DFT results

- Ti6CoS2 (space group P-62m): DFT (PBEsol) cell volume per atom 14.0 Å³/atom
- CCl3F3Ge (space group #12), keeping the CCl3F3Si lattice: r2SCAN+D3(BJ) ⟨d_NN⟩ 1.712 Å, average Ge-site bond length (4 nearest neighbors) 2.085 Å
- Ca3Sn2GeF18 (space group R32): DFT (PBEsol) E_form -3.06 eV per atom
- Sr3Pb2O7 (space group #139): r2SCAN meta-GGA average electron effective mass 0.30 m₀
- Ge2Sn3C3 (space group #6), uniaxially strained by +1.5% along [100]: rVV10 average DOS within approximately ±0.2 eV of the Fermi level 0.069 states/eV per atom
- SrAu2SiS4 (space group #23): DD-r2SCANH calculated minimum vertical band gap 3.061 eV
- Ba3SSe2 (space group #71), +1.5% shear, axes [001] and [100]: TASK (remark: doubtful) average electron effective mass 0.43 m₀
- ZrNb3Si2 (space group #42): MACE-MPA-0 (machine-learned potential) E_form -0.65 eV per atom